Simulation summary

- V4Rh4Zn3In (space group I4mm): PBEsol density of states within about 0.4 eV of the Fermi energy 0.830 states/eV per atom, highest Γ-point phonon frequency of the simulation cell 318.4 cm-1